Formula  Symmetry  Case  Method  Remark  Result
BaScCuS3  Cmcm, orthorhombic  -  DFT (PBEsol)  -  hole mass (harmonic mean over directions) 0.546 m_e
LaYNi4Ga2  P-6m2  +3.6% biaxial strain in the (0001) plane, other dimensions held  HLE17  -  density of states within about 0.2 eV of the Fermi level 0.793 states/eV per atom
Ba2CdTe3  Pnma  -  DFT (PBEsol)  -  calculated smallest direct gap 1.370 eV
LaSeO  Cmce, orthorhombic  in the LaSO lattice  TASK  -  calculated band gap 1.21 eV
C6Br6  P21/c, monoclinic  +1.5% equibiaxial strain in (100), other strain components zero  r2SCAN+D3(BJ)-ATM+SOC  -  hole mass (harmonic mean over directions) 2.440 m_e
ZnScAlSeTe3  P1, triclinic  -  DFT (PBEsol)  -  volume 30.1 Å³ per atom
AgSbS2  Pnma, orthorhombic  +1% equibiaxial strain in (010), other strain components zero  DFT (PBEsol)  -  hole mass (harmonic mean over directions) 1.549 m_e; energy relative to the unstrained cell 1.235 meV/atom; mean in-plane stress, positive in tension 0.916 GPa
Li2CrCl4  C2/m, monoclinic  -  HSE06 hybrid DFT  -  largest spin moment on one atom 3.715 μB
Hf2TiSiO8  P2/m, monoclinic  external pressure of 9 GPa  rev-vdW-DF2  -  hole mass (harmonic mean over directions) 1.824 m_e
ordered ZrTa1.5Nb0.5N  P4mm, tetragonal  +0.8% equibiaxial strain in (001)  N12  -  calculated band gap 0.00 eV
NbZn2Tl  P4/mmm  -  DFT (PBEsol)  -  bulk modulus 125 GPa
Ti2GeN  P63/mmc, hexagonal  -  vdW-DF-cx  -  density of states within about 0.2 eV of the Fermi level 0.546 states/eV per atom
C10H10F6ClN2P  C2/m  +4.5% shear strain between [100] and [010]  rVV10  doubtful  electron effective mass 3.80 electron masses
SiSe2  C2/c  -  HSE06 hybrid DFT  -  calculated smallest direct gap 1.750 eV
BaAl2TiO6  R-3, rhombohedral  -  HLE16  doubtful  hole mass (harmonic mean over directions) 2.722 m_e
PtZrSnSe6  P-31c, trigonal  -  rev-vdW-DF2  -  volume 24.8 Å³ per atom
Nb3Fe2Au  P4/mmm, tetragonal  -  PET-OMat-S (machine-learned potential)  without LO-TO splitting  highest zone-center phonon 229 cm⁻¹
Hf2TaMn3  R-3m, rhombohedral  -  HSE03  doubtful  volume 18.4 Å³ per atom
VMo2Se2Te4  P3m1, trigonal  in the HfMo2Se2Te4 lattice  DFT (PBEsol)  -  density of states within about 0.2 eV of the Fermi level 0.220 states/eV per atom; spin polarisation near the Fermi level 45.03 %; largest spin moment on one atom 1.664 μB
ordered Hg0.5Zn0.5S0.75Te0.25  R3m, rhombohedral  +0.5% equibiaxial strain in (11-20)  r2SCAN meta-GGA  -  lattice constant a 4.093 Å; lattice constant c 41.31 Å; density 6.315 g/cm³; mean distance to the nearest neighbour 2.448 Å; shortest distance from Zn to its first shell of neighbours 2.317 Å; longest distance from Zn to its first shell of neighbours 2.462 Å
TaPdNi2  P4/mmm, tetragonal  in the TaFeNi2 lattice  DFT (PBEsol)  -  magnetic moment 0.00 μB per atom
Mn5Co  Amm2  -  r2SCAN meta-GGA  -  lattice constant a 3.931 Å; lattice constant b 2.449 Å; lattice constant c 12.84 Å; density 8.966 g/cm³; mean distance to the nearest neighbour 2.416 Å
Ti3Al4  I4/mmm  -  BEEF-vdW  -  density of states within about 0.2 eV of the Fermi level 0.802 states/eV per atom
Ba5Mg  P-62m, hexagonal  -  DFT (PBEsol)  -  bulk modulus 9 GPa
Lu3S4  I-43d, cubic  -  MACE-MPA-0 (machine-learned potential)  -  shear modulus (Hill average) 35.66 GPa; Young's modulus (Hill average) 93.06 GPa; elastic constant C11 153.3 GPa; elastic constant C12 42.62 GPa; elastic constant C44 26.37 GPa; Poisson's ratio (Hill average) 0.305
ordered LaInO2I1.5Br0.5  I4mm, tetragonal  -  optB88-vdW  -  hole mass (harmonic mean over directions) 0.530 m_e
Pb2CdSnSe2S2  Pm, monoclinic  +0.8% equibiaxial strain in (100)  r2SCAN meta-GGA  -  volume 26.1 Å³ per atom
NbNiGe  Pnma  -1% biaxial strain in the (001) plane  PET-MAD-S 1.6 (machine-learned potential)  -  energy relative to the unstrained cell 2.591 meV/atom; mean in-plane stress, positive in tension -2.987 GPa
Li2TaBiO6  R3, rhombohedral  -  SevenNet-0 (machine-learned potential)  -  lowest optical phonon at the zone centre (negative if imaginary) 129.8 cm⁻¹
KTaI6  C2/m, monoclinic  -  DFT-LDA  -  hole mass (harmonic mean over directions) 1.529 m_e
VCo6Ge  P4/mmm, tetragonal  -1.5% equibiaxial strain in (001)  DFT (PBEsol)  -  magnetic moment 0.56 μB per atom
AgCO3  R-3c, rhombohedral  +2% equibiaxial strain in (0001)  r2SCAN meta-GGA  -  density of states within about 0.2 eV of the Fermi level 0.481 states/eV per atom; energy relative to the unstrained cell 3.239 meV/atom; mean in-plane stress, positive in tension 2.464 GPa